CsRbPtH2 (No. 160) / TM / electron effective mass m*: 0.71 m_e
TiNbWRu (No. 47) / PBEsol / polycrystalline Poisson's ratio ν (Hill average): 0.314 / longitudinal wave speed cL in a polycrystal: 5.693 km/s / polycrystalline transverse sound velocity: 2.967 km/s / Debye temperature from elastic constants: 397.4 K
BeZnSe2 (No. 156), -1.5% [0001] uniaxial strain / PET-MAD-S 1.6 (machine-learned potential) / lattice thermal conductivity at room temperature, averaged over x, y and z: 23.25 W/m-K / in-plane (⊥ c) lattice thermal conductivity at room temperature: 25.21 W/m-K / lattice contribution to the c-axis thermal conductivity at room temperature: 19.32 W/m-K / mean phonon thermal conductivity κph at room temperature, excluding phonon-isotope scattering: 25.64 W/m-K
BaCaGeS4 (No. 11) / r2SCAN+D3(BJ)-ATM / ΔEf: -1.73 eV atom⁻¹
LaSi2NbO8 (No. 82) / vdW-DF-C09 (remark: doubtful: it includes the strain energy of another functional's geometry) / ΔEf: -2.99 eV atom⁻¹
InGa3BNP4 (No. 8) / r2SCAN / harmonic mean of the directional hole effective masses: 0.251 m_e / mixing enthalpy with respect to Cm Ga4BNP4 and Cm In4BNP4: 16.18 meV/atom
YZr2N3 (No. 164) / HSE06 / second-order elastic constant C33: 445.1 GPa / second-order elastic constant C44: 177.0 GPa / polycrystalline Poisson's ratio ν (Hill average): 0.218 / longitudinal wave speed cL in a polycrystal: 8.149 km/s / polycrystalline transverse sound velocity: 4.894 km/s / Debye temperature from elastic constants: 692.8 K
Ta3Ti5 (No. 123) / PET-MAD-S 1.6 (machine-learned potential) / second-order elastic constant C11: 101.1 GPa / second-order elastic constant C12: 144.6 GPa / second-order elastic constant C13: 94.79 GPa / second-order elastic constant C33: 146.3 GPa / second-order elastic constant C44: 36.01 GPa
BaSnS2 (No. 6) / optB88-vdW / ΔEf: -1.52 eV atom⁻¹
KNaPbHgCl6 (No. 146) / PET-MAD-S 1.6 (machine-learned potential) / ΔEf: -1.51 eV atom⁻¹
SrMgIn4Pd2 (No. 71) / HISS / volume: 23.1 Å3/atom
AgInGa4TeS3Se4 (No. 8) / HSE06 / ρ_calc: 4.806 g/cm³ / mean nearest-neighbour (NN) spacing: 2.427 Å / cell length a: 7.681 Å / b lattice parameter: 7.794 Å / unit-cell parameter c: 12.02 Å / β (conventional cell): 91.23 deg
CsRb2As (No. 225) / SG4 / volume: 38.3 Å3/atom
Ta2WO8 (No. 8), +1.5% isotropic strain within the (001) plane / PBEsol / lowest zone-centre optic mode frequency (negative when imaginary): -243.8 cm^-1
ordered AlAs0.5Sb0.5 (No. 160), -0.5% [11-20] uniaxial strain / CAM-B3LYP / calculated energy gap: 3.79 eV
Rb5CuSb2 (No. 166), at the lattice parameters of K5CuSb2 / LDA / calculated energy gap: 0.78 eV
Hf2TiGeC4 (P3m1) / MACE-MPA-0+D3(BJ) (machine-learned potential) (remark: doubtful: it relaxed to a cell whose proportions differ from the given one's by over 8%; without LO-TO splitting) / ω_max(Γ): 631 cm^-1
PbNbP2O8 (C2/m) / HSE06 / lowest zone-centre optic mode frequency (negative when imaginary): -26.98 cm^-1
Al5N2PAs2 (No. 160) / HSE06 / volume: 16.9 Å3/atom
HfZr2Co3Zn3In3 (No. 44), +1.5% isotropic strain within the (001) plane / PET-MAD-S 1.6 (machine-learned potential) / volume: 16.3 Å3/atom
Y6BiO12 (No. 148) / SevenNet-l3i5 (machine-learned potential) / volume: 14.4 Å3/atom
ZrNb3C3 (No. 160), at a pressure of 3 GPa / PET-OMat-S (machine-learned potential) / lowest zone-centre optic mode frequency (negative when imaginary): 86.72 cm^-1
Hf2ZrSnSe8 (No. 156) / r2SCAN+D3(BJ) / lowest zone-centre optic mode frequency (negative when imaginary): 14.92 cm^-1
InAl2P3 (No. 119) / PBEsol / volume: 22.0 Å3/atom